| formula | symmetry | case | method | result |
|---|---|---|---|---|
| ScPd₂Ag | P4/mmm, No. 123 | - | DFT (LDA) | volume per atom 15.3 Å^3/atom |
| ordered Mo₀.₅W₀.₅Se₁.₇₅S₀.₂₅ | Cm, No. 8 | uniaxially strained by -1.5% along [001] | vdW-DF2 | energy relative to the unstrained structure 2.284 meV/atom; uniaxial tensile stress (negative in compression) -2.072 GPa |